harmonic transition-state theory on RPBE//rev-vdW-DF2 predicts that the reaction MoF5* + Si* → MoF4* + SiF* on Mo(110) precovered with 10.7 Si per nm² (1.12 nm² cell) (remark: a ligand has nearly left the adsorbed molecule; an adsorbed state may be short-lived; the surface itself rearranges; the path may rise further; only an estimate, as no saddle converged; may be too fast, as any rise to the separated fragments isn't counted) has a log10 of the forward reaction rate per site in s⁻¹ at unit coverages and 200 °C of -2.8, a log10 of the forward reaction rate per site in s⁻¹ at unit coverages and 300 °C of -0.3 and a log10 of the forward reaction rate per site in s⁻¹ at unit coverages and 400 °C of 1.5.

harmonic transition-state theory on rev-vdW-DF2 predicts that the reaction Rh(hfac)(CO)* → Rh(CO)* + hfac* on Rh(100) (hfac: hexafluoroacetylacetonate) (remark: this method missed its lab check on barriers) has a decadic logarithm of the forward rate coefficient in s⁻¹ at 200 °C of 0.0, a decadic logarithm of the forward rate coefficient in s⁻¹ at 300 °C of 2.2, a decadic logarithm of the forward rate coefficient in s⁻¹ at 400 °C of 3.8 and a log₁₀(k_−1/s⁻¹), reverse step, per site with θ = 1 for each reacting adsorbate, T = 300 °C of 4.9.

harmonic transition-state theory on optB88-vdW//rev-vdW-DF2 predicts that the surface reaction Al(N(CH3)2)(ads) → Al(ads) + N(CH3)2(ads) on NiAl(100) with Al termination (remark: the same calculation in rev-vdW-DF2 missed its lab check on barriers) has a decadic logarithm of the forward rate coefficient in s⁻¹ at 200 °C of 5.6, a decadic logarithm of the forward rate coefficient in s⁻¹ at 300 °C of 7.0, a decadic logarithm of the forward rate coefficient in s⁻¹ at 400 °C of 7.9 and a log₁₀(k_−1/s⁻¹), reverse step, per site with θ = 1 for each reacting adsorbate, T = 300 °C of 2.9.

harmonic transition-state theory on optB88-vdW//rev-vdW-DF2 predicts that the reaction Al(C2H5)3* + RuCl2(CO)3* → Al(C2H5)3Cl* + RuCl(CO)3* on the Al/Ru-terminated RuAl(110) surface (remark: the same calculation in rev-vdW-DF2 missed its lab check on barriers; the barrier may be too low, as DFT didn't follow the whole path) has a log10 of the forward reaction rate per site in s⁻¹ at unit coverages and 200 °C of 2.5, a log10 of the forward reaction rate per site in s⁻¹ at unit coverages and 300 °C of 4.3 and a log10 of the forward reaction rate per site in s⁻¹ at unit coverages and 400 °C of 5.5.

harmonic transition-state theory on rev-vdW-DF2 predicts that the H-loss step CH2NH* → CH2N* + H* on the ScSi(010) slab (Sc/Si-terminated, bulk cell edges c < a < b) (remark: this method missed its lab check on barriers) has a decadic logarithm of the forward rate coefficient in s⁻¹ at 200 °C of 3.3, a decadic logarithm of the forward rate coefficient in s⁻¹ at 300 °C of 5.0, a decadic logarithm of the forward rate coefficient in s⁻¹ at 400 °C of 6.3, a log₁₀(k_−1/s⁻¹), reverse step, per site with θ = 1 for each reacting adsorbate, T = 300 °C of 2.2 and a log10 of the reaction probability per incident gas molecule at 300 °C of 0.0.

harmonic transition-state theory on rev-vdW-DF2 gives the reaction ScCp2Cl* → Sc(cyclo[CCHCHCHCH])CpCl* + H* on Al/Sc-terminated Al3Sc(111) precovered with 6.9 Cl per nm² (2.03 nm² cell) (remark: this method missed its lab check on clean surfaces' barriers; an adsorbed state may be short-lived; may be too fast, as any rise to the separated fragments isn't counted) a decadic logarithm of the forward rate coefficient in s⁻¹ at 200 °C of 1.4, a decadic logarithm of the forward rate coefficient in s⁻¹ at 300 °C of 3.2 and a decadic logarithm of the forward rate coefficient in s⁻¹ at 400 °C of 4.5.

harmonic transition-state theory on r2SCAN+rVV10//rev-vdW-DF2 predicts that the reaction Co(tmeda)Cl2* → CoCl2* + tmeda* on Co/Si-terminated CoSi(100) precovered with 5.1 CH3 per nm² (1.56 nm² cell, tmeda: tetramethylethylenediamine) (remark: the same calculation in rev-vdW-DF2 missed its lab check on clean surfaces' barriers; the energy of spin polarization is rev-vdW-DF2's; no saddle was found on the path; the slab's lower magnetic state isn't used; may be too fast, as any rise to the separated fragments isn't counted; may be off by tenths of an eV, from the treatment of spin) has a decadic logarithm of the forward rate coefficient in s⁻¹ at 200 °C of 10.2, a decadic logarithm of the forward rate coefficient in s⁻¹ at 300 °C of 11.0 and a decadic logarithm of the forward rate coefficient in s⁻¹ at 400 °C of 11.6.

harmonic transition-state theory on rev-vdW-DF2 predicts that the decomposition of surface-bound Ru(CH2CHCHCH2)(CO)3 to surface-bound Ru(CH2CHCHCH)(CO)3 and H on Ru(0001) with 10.1 coadsorbed O atoms per nm² (1.59 nm² cell) (remark: this method missed its lab check on clean surfaces' barriers; a ligand is bound by another atom than usual; may be too fast, as any rise to the separated fragments isn't counted) has a decadic logarithm of the forward rate coefficient in s⁻¹ at 200 °C of 3.5, a decadic logarithm of the forward rate coefficient in s⁻¹ at 300 °C of 5.1 and a decadic logarithm of the forward rate coefficient in s⁻¹ at 400 °C of 6.3.